Calculated properties

* Ti at the Σ9 symmetric tilt GB in fcc Cu with boundary plane (221) and tilt axis [1-10], GB solute coverage = 1.3 atoms nm⁻²: DFT (PBEsol) (remark: the same calculation in r2SCAN missed its lab check) impurity segregation energy at its preferred segregation site, relative to its preferred site in bulk copper (negative if bound) -0.24 eV